formula	space group	theory	result
RhZr₄Si	I422, No. 97	r²SCAN	K_0 132 GPa
HfHg₃O₂F₆	R3̄m, No. 166	r²SCAN+rVV10	C11 159 GPa; C12 86.0 GPa; C13 37.6 GPa; C33 77.7 GPa; C44 12.0 GPa; C14 1.2 GPa